First-principles data

[WC] BeZnSeTe (space group I4̄m2) (remark: doubtful: it includes the strain energy of another functional's geometry): relative energy E_rel (reference: Pmm2 ordering) = 6.281 meV/atom
[HSE06 hybrid DFT] AlGaSSe2 (space group P43): relative energy E_rel (reference: Pmm2 ordering) = 1.499 meV/atom
[MS2] PbSnTe2 (space group Pmmm) (remark: doubtful: it includes the strain energy of another functional's geometry): relative energy E_rel (reference: Pmm2 ordering) = -0.793 meV/atom
[HSE06 hybrid DFT] Mo₃VS₈ (space group Cmcm) (remark: doubtful: it includes the strain energy of another functional's geometry): relative energy E_rel (reference: Pmm2 ordering) = 6.231 meV/atom
[OFR2] AgGa₃AsPSe₂ (space group P1) (remark: doubtful: it includes the strain energy of another functional's geometry): relative energy E_rel (reference: Pmm2 ordering) = -0.954 meV/atom
[r2SCAN meta-GGA] CrFePt₂ (space group C2/m) (remark: doubtful: it includes the strain energy of another functional's geometry): relative energy E_rel (reference: Pmm2 ordering) = 4.746 meV/atom
[DFT-LDA] SiSSe (space group Pm): relative energy E_rel (reference: Pmm2 ordering) = -3.882 meV/atom
[Stillinger-Weber (force field)] ordered Zn₀.₇₅Hg₀.₂₅Se (space group Pmm2), atomic ordering with Pm symmetry: relative energy E_rel (reference: Pmm2 ordering) = 0.000 meV/atom
[PBEsol0] GaInPAs (space group Ima2) (remark: doubtful: it includes the strain energy of another functional's geometry): relative energy E_rel (reference: Pmm2 ordering) = 7.319 meV/atom
[vdW-DF-cx] MoCu₃RuNi₃ (space group Cm) (remark: doubtful: it includes the strain energy of another functional's geometry): relative energy E_rel (reference: Pmm2 ordering) = -68.26 meV/atom
[GGA-PBEsol] ordered InAs₀.₂₅Sb₀.₇₅ (space group Fmm2): relative energy E_rel (reference: Pmm2 ordering) = -1.877 meV/atom
[PET-OMAD-S (machine-learned potential)] Al₂In₂NPAs₂ (space group Aem2): relative energy E_rel (reference: Pmm2 ordering) = -30.86 meV/atom
[PBEsol+D3] Cd₄SSeTe₂ (space group Fmm2) (remark: doubtful: it includes the strain energy of another functional's geometry): relative energy E_rel (reference: Pmm2 ordering) = -0.600 meV/atom
[SCAN0] MgZnHg2SeTe3 (space group Pm) (remark: doubtful: it includes the strain energy of another functional's geometry): relative energy E_rel (reference: Pmm2 ordering) = -7.125 meV/atom
[r2SCAN meta-GGA] Hg₂Ge₂SeS (space group Fmm2) (remark: doubtful: it includes the strain energy of another functional's geometry): relative energy E_rel (reference: Pmm2 ordering) = -3.542 meV/atom
[SevenNet-l3i5 (machine-learned potential)] Ni₄Sn₃Sb (space group Cm): relative energy E_rel (reference: Pmm2 ordering) = -2.026 meV/atom